* cyclo[C(C(CH)(CH2))CH(O)CHC(C)CHCH]_ad + O_ad → cyclo[C(C(C)(CH2))CH(O)CHC(C)CHCH]_ad + OH_ad on the (0001) surface of Ru: r2SCAN+rVV10//rev-vdW-DF2 (remark: not checked against measurements) surface reaction energy ΔE, each adsorbate in its own cell 0.46 eV
* amorphous SiO2 with 4.1 OH per nm², reaction O-H* + Ru(acac)2(CO)2 → O-Ru(acac)(CO)2* + Hacac (Ru(acac)2(CO)2 = bis(acetylacetonato)dicarbonylruthenium) at a full inhibitor layer of acetic acid (bound by AcOH + OH* → C2H3O2* + H2O; 3.4 per nm²), 1.45 nm² cell: optB88-vdW//r2SCAN+rVV10 (remark: not checked against measurements; one patch of a glass that a learned potential made; other bonds change too; the slab has a lower form) energy of the adsorbed products relative to the separated reactants 0.26 eV, overall reaction energy, separated reactants to separated products 0.45 eV